Calculated properties

crystal & space group & case & functional & remark & magnetization M [μ_B/atom] \\
\hline
GdNiAl(10-10) & P-62m, #189 & 5.9 Å thick film & HISS & - & 2.4 \\
GdAuSn(10-10) & P6$_3$mc, #186 & 4.0 Å thick film & PBEsol & - & 2.5 \\
NiCu$_2$Al$_2$ & - & thin (0001)-oriented layer, film thickness ~10 Å, plane indexed on the ordered lattice, Mg replacing the outermost Al atoms & PBEsol & - & 0.0 \\
FeCo$_4$Al$_5$(110) & P4/mmm, #123 & 4.0 Å thick film & r2SCAN & - & 0.8 \\
MnFe$_3$Pt$_2$Al$_6$ & I4mm, #107 & - & r2SCAN & doubtful: it relaxed to a cell whose proportions differ from the given one's by over 8% & 0.5 \\
CoCu$_3$(010) & C2/m, #12 & 7.4 Å thick film & WC & - & 0.4 \\
ScCo(110) & Pm-3m, #221 & 10.9 Å thick film & r²SCAN+rVV10 & - & 0.2 \\
CoPtCu$_2$ & P4mm, #99 & - & PBEsol & - & 0.5 \\
V$_2$Au$_3$(110) & P4/nmm, #129 & 7.0 Å thick film & r2SCAN & not the ground state; doubtful: the cells may be in different spin or electronic states, so their differences needn't come from the stated change & 0.7 \\
CdI2-type VBr2 & P-3m1 & sheet, 4 layers & LDA & not the ground state & 1.0 \\
CsCrTe$_2$ & R-3m, #166 & - & r2SCAN & - & 0.8 \\
Ca$_2$MnBr$_6$ & C2/m, #12 & - & LDA+U & - & 0.6 \\
Co$_2$PdNi(11-20) & P-6m2, #187 & 6.4 Å thick film & vdW-DF2 & - & 1.2 \\
NbCo6Al5 & Cmmm & (010) surface, 6.1 Å film & PBEsol & doubtful & 0.1 \\
CoPt5Ni6 & Immm & (001) surface, 11.2 Å film & PBEsol & - & 0.6 \\
MnNi5AlGa & Fmm2 & - & PBEsol & - & 0.5 \\
GdMn$_2$Si$_2$(100) & I4/mmm, #139 & 3.9 Å thick film & PBEsol & - & 2.5 \\
FeCo$_2$B & - & thin (010)-oriented layer, ~10 Å thick & PBEsol & - & 1.2 \\
V$_2$Pt$_3$Se$_5$Te$_5$ & Cm, #8 & 2D sheet, thickness 1 layer & rVV10 & - & 0.1 \\
CmPd3 & Pm-3m & (111) surface, 4.7 Å film & r²SCAN+SOC & not the ground state & 1.7 \\
Fe$_2$Ni$_5$(110) & C2/c, #15 & 8.0 Å thick film & HSE06 & - & 1.5 \\
monoclinic La$_2$MnNiO$_6$(010) & - & 5.4 Å thick film & r²SCAN+rVV10 & - & 0.5 \\
Co$_7$Pt$_3$(100) & C2/m, #12 & 12.8 Å thick film & PBEsol & - & 1.4 \\
Fe$_3$Co$_4$ & - & thin (001)-oriented layer, thickness ≈ 10 Å, indexed as {100} in the underlying cubic cell, Mn substituted for the outermost Co & WC & - & 2.7 \\